Compound & System & Functional & Remark & Result \\
\hline
Sn at the Σ19 (116)[1-10] symmetric tilt grain boundary in bcc Mo & substituting for Mo 2.6 Å from the boundary plane, one solute atom per 0.61 nm² & r2SCAN & this method missed its lab check & solute binding energy relative to a substitutional site in bulk Mo, negative if bound -1.10 eV \\
P at the coincidence interface of Mo(110) with bcc Ta(110) & one solute atom per 0.63 nm², matched at 9:8 surface cells, rotated by 19.5°, Ta strained by 1.1% and 1.1% & RPBE & not checked against measurements; an idealized interface, with no sites tried inside the Ta; an atom of the conductor has entered the other material & min E_seg vs. substitutional solute in bulk Mo (E_seg < 0: segregation favored) -1.82 eV \\
interfacial P in the Mo(110)/Ta-TaN(0001) coincidence interface (Ta-terminated TaN, WC structure type) & substituting on the most compressed Mo site, one solute atom per 1.05 nm², matched at 15:14 surface cells, rotated by 0.4°, TaN strained by 1.4% and -0.7% & r2SCAN & not checked against measurements; an idealized interface, with no sites tried inside the TaN & solute binding energy relative to a substitutional site in bulk Mo, negative if bound 0.00 eV \\
S at the Mo(110)/Si-terminated 3C-SiC(111) coincidence interface & one solute atom per 0.84 nm², matched at 6:5 surface cells, rotated by 19.5°, SiC strained by 2.3% and 0.2% & r2SCAN & not checked against measurements; an idealized interface, with no sites tried inside the SiC & min E_seg vs. substitutional solute in bulk Mo (E_seg < 0: segregation favored) -2.02 eV \\
phosphorus at the coincidence-lattice interface between the (110) face of Mo and the (001) face of TiN & one solute atom per 0.84 nm², matched at 12:10 surface cells, rotated by 26.2°, TiN strained by -1.9% and -4.1% & r2SCAN & not checked against measurements; an idealized interface, with no sites tried inside the TiN & min E_seg vs. substitutional solute in bulk Mo (E_seg < 0: segregation favored) -2.97 eV \\
Cu at the coincidence interface of Mo(110) with O-terminated α-quartz SiO2(0001) & one solute atom per 1.19 nm², matched at 17:6 surface cells, rotated by 4.7°, SiO2 strained by -0.9% and -4.3% & r2SCAN & not checked against measurements; an idealized interface, with no sites tried inside the SiO2; the partner has distorted & min E_seg vs. substitutional solute in bulk Mo (E_seg < 0: segregation favored) -1.37 eV \\